Simulation summary

Mg$_{4}$MnCd$_{3}$S$_{4}$Te$_{4}$ (space group #8) / GGA-PBEsol / net magnetic moment μ 0.31 μB/atom
InSn3Se4 (space group P4/mmm), neutral Sn-on-Se antisite (next to 1 In and 5 Sn), 32-atom cell / GGA-PBEsol / DOS within ~0.4 eV of E$_{F}$ 0.304 states/eV per atom
YZn$_{2}$Al$_{2}$ (space group #139) / HSE / DOS within ~0.4 eV of E$_{F}$ 0.229 states/eV per atom / G$_{H}$ 55.81 GPa / Young's modulus E in the Hill approximation 136.8 GPa / elastic stiffness c11 146.3 GPa / elastic stiffness c12 42.08 GPa / elastic stiffness c13 58.24 GPa
Hf$_{3}$Rh$_{2}$NiInAl$_{2}$ (space group #8), point defect Al$_{\mathrm{Rh}}$[0], 27-atom supercell, elemental reference states / GGA-PBEsol / defect formation energy 1.44 eV